DFT results

Crystal	Symmetry	Functional	Remark	Energy of mixing ΔE_mix (reference states: Sr2GaSbO6 and Ca2GaSbO6, both in space group I4/m) [meV/atom]
SrCaGaSbO6	I-4	HSE06	doubtful: it includes the strain energy of another functional's geometry	4.596